Task: estimate the r2SCAN+rVV10 result for C13H15AlN2 (space group P-1).
Answer: elastic stiffness C45 2.7 GPa, elastic stiffness C46 -0.5 GPa and elastic stiffness C56 1.9 GPa

Task: estimate the r²SCAN result for LaZrIn2 (space group P4/mmm).
Answer: shortest Zr–In distance 3.14 Å and nearest-neighbour La–La distance 3.34 Å

Q: What does r²SCAN give for MnFeAl12 (space group Amm2)?
A: The formation energy is -0.12 eV/atom.

Q: What does HSE06 give for thallium(I) oxalate (space group P21/c)?
A: The theoretical min. direct gap is 4.19 eV, the theoretical energy gap including spin-orbit interaction is 3.98 eV and the theoretical Eg^dir (with SOC) is 4.08 eV.